DFT results

HgBe3S3Te [P3m1, No. 156] was studied in MACE-MPA-0 (machine-learned potential), where its elastic constant C44 equals 30.41 GPa, its Poisson's ratio (Hill average) equals 0.305, its longitudinal speed of sound in a polycrystal equals 4.979 km/s, its transverse speed of sound in a polycrystal equals 2.638 km/s and its elastic Debye temperature equals 326.9 K.